Simulation summary

barium chromate in I4₁/a
functional: r²SCAN
effective hole mass parallel to the ab plane: 3.1 m_e
hole mass parallel to the c-axis: 4.2 m_e

CsZnVP6O18 in P1
functional: r2SCAN+U
hole mass 12° off the a-axis: 11 m_e
m_h* at 5° from [111]: 38 m_e

SmMoO₄Cl in C2/m
functional: r²SCAN
hole mass parallel to the c-axis: 0.60 m_e

Rb3Mn2Br4Cl3 in Immm
functional: r2SCAN+U+rVV10
hole mass parallel to the c-axis: 2.8 m_e
effective hole mass parallel to b: 3.0 m_e
effective mass of holes in the a direction: 11 m_e

Li7PaSe6 in R3
functional: r²SCAN
effective hole mass parallel to the ab plane: 4.3 m_e
hole mass parallel to the c-axis: 3.0 m_e

RbKNiBr₄ in P2₁/m
functional: r2SCAN+U+rVV10
effective hole mass parallel to b: 2.8 m_e
hole effective mass m_h* at 10° from [001]: 7.1 m_e
hole mass 10° off the bc-plane normal: 17 m_e

monoclinic penkvilksite (Na₂TiSi₄O₁₁·2H₂O)
functional: r²SCAN
hole effective mass m_h* at 8° from [001]: 6.2 m_e
effective hole mass parallel to b: 27 m_e
hole mass 8° off the bc-plane normal: 30 m_e

Cs₂KGaP₂ in Ibam
functional: r2SCAN+rVV10
hole mass parallel to the c-axis: 0.88 m_e
effective mass of holes in the a direction: 1.2 m_e
effective hole mass parallel to b: 2.7 m_e

ZrTaN₃ in Pnma
functional: r²SCAN
hole mass parallel to the c-axis: 0.37 m_e
effective mass of holes in the a direction: 0.46 m_e
effective hole mass parallel to b: 1.4 m_e

CsKAuH₃ in P6₃/mmc
functional: r²SCAN
effective hole mass parallel to the ab plane: 3.8 m_e
hole mass parallel to the c-axis: 1.8 m_e

NpP₂ClO₈ in C2/m
functional: r²SCAN
hole mass 7° off the a-axis: 3.9 m_e
effective hole mass parallel to b: 4.6 m_e
hole eff. mass (7° from ab-plane normal): 27 m_e

NaTlCaF6 in P42nm
functional: r²SCAN
effective hole mass parallel to the ab plane: 3.9 m_e

Mn₂VO₆ in P4₂/mnm
functional: r2SCAN+U
effective hole mass parallel to the ab plane: 2.1 m_e
hole mass parallel to the c-axis: 8.1 m_e

PbNiTeO6 in P-31c
functional: r2SCAN+U
effective hole mass parallel to the ab plane: 7.0 m_e
hole mass parallel to the c-axis: 2.0 m_e

NiFeS4 in P21/c
functional: r²SCAN
effective hole mass parallel to b: 1.1 m_e
m_h* at 17° from [101̄]: 1.3 m_e
m_h* at 17° from [101]: 2.4 m_e

SbTeCl in P3m1
functional: r2SCAN+rVV10
effective hole mass parallel to the ab plane: 0.95 m_e
hole mass parallel to the c-axis: 0.48 m_e

Cu₂C₄N₂H₃SCl in P1̄
functional: r2SCAN+rVV10
hole effective mass m_h* at 12° from [010]: 3.3 m_e
hole mass 16° off the bc-plane normal: 5.8 m_e
hole eff. mass (7° from ab-plane normal): 22 m_e

Na₃NdBi₂S₆ in C2/m
functional: r²SCAN
effective mass of holes in the a direction: 0.47 m_e
effective hole mass parallel to b: 0.78 m_e
out-of-plane hole effective mass (⊥ ab): 2.1 m_e

KGdMgS₃ in P2₁/m
functional: r2SCAN+rVV10
hole mass 5° off the a-axis: 1.4 m_e
effective hole mass parallel to b: 3.1 m_e
hole eff. mass (5° from ab-plane normal): 9.1 m_e

ZnPtTeO₆ in P3̄1c
functional: r²SCAN
effective hole mass parallel to the ab plane: 3.5 m_e
hole mass parallel to the c-axis: 2.9 m_e

VP₄O₁₂ in P2₁
functional: r2SCAN+U
effective mass of holes in the a direction: 2.1 m_e
effective hole mass parallel to b: 10 m_e

CuAlI₂Br₂ in C2
functional: r2SCAN+rVV10
effective mass of holes in the a direction: 1.2 m_e
effective hole mass parallel to b: 12 m_e
out-of-plane hole effective mass (⊥ ab): 17 m_e

Ba₂CdTe₃ in Pnma
functional: r2SCAN+rVV10
hole mass parallel to the c-axis: 0.63 m_e
effective mass of holes in the a direction: 0.89 m_e
effective hole mass parallel to b: 2.1 m_e

niobium oxyphosphate in Pnma
functional: r²SCAN
effective hole mass parallel to b: 1.3 m_e
hole mass parallel to the c-axis: 3.6 m_e
effective mass of holes in the a direction: 5.5 m_e